DFT results

compound & space group & case & theory & remark & result & experimental value \\
\hline
K4AgCl5 & I4 & (110) surface, 13.5 Å film & PET-OMAD-S (machine-learned potential) & - & surface energy 0.2 J/m2 & - \\
Ag9Cu9Al16In2 & Cm & well-separated dopants & HSE06 hybrid DFT & doubtful: it includes the strain energy of another functional's geometry & interaction energy of the pair (negative for attraction) -0.079 eV & - \\
MgRuGa & - & (100) slab, approximately 10 Å thick, indexed in the ordered unit cell, with Zn on the outermost Ga sites & r2SCAN meta-GGA & - & density of states within about 0.2 eV of the Fermi level 0.697 states/eV per atom & - \\
FeCoNi3 & I4mm & (110) slab, 6.9 Å thin film & TM & doubtful: it includes the strain energy of another functional's geometry & surface energy 2.9 J/m2 & - \\
L12 Pt3In & Pm-3m & (111) surface, 11.5 Å film & PET-MAD-S 1.6 (machine-learned potential) & - & surface energy 1.4 J/m2 & - \\
TaRuP & Pnma & - & r2SCAN meta-GGA & - & density of states within about 0.4 eV of the Fermi level 0.299 states/eV per atom & - \\
SnO2 & P-3m1 & nanosheet, 1-layer & HSE06@PBE & - & theoretical band gap 4.4 eV & bulk SnO2 (rutile, P42/mnm): band gap 3.6 eV (single crystal) \\
Ti2Ir3Rh3 & P-6m2 & vanadium replacing titanium (site 2 of 2), 1-in-6 replacement & r2SCAN meta-GGA & - & lattice constant a 5.455 Å; lattice constant c 4.366 Å; mean distance from the doped site to its 12 nearest neighbours 2.695 Å; change in volume per atom -0.680 % & - \\
La2Sc2In2O & I4/mmm & germanium replacing indium, 1-in-10 replacement & DFT-LDA & - & density of states within about 0.4 eV of the Fermi level 0.703 states/eV per atom & - \\
MoCoNi2 & - & (001) film, about 8 Å thick ({0001} on the underlying hexagonal axes), with Ir for the outermost Co & BEEF-vdW & - & density of states within about 0.2 eV of the Fermi level 0.861 states/eV per atom & - \\
SrCaPb4Sn2Te8 & I4/mmm & - & HSE06 hybrid DFT & - & energy of mixing from SrPb2SnTe4 and CaPb2SnTe4 in the P4/mmm structure 0.728 meV/atom & - \\
Sr2Pt3PdSi4 & P-4m2 & neutral Sr-on-Pt antisite (4-fold site), 30-atom cell & r2SCAN meta-GGA & - & density of states within about 0.4 eV of the Fermi level 0.414 states/eV per atom & - \\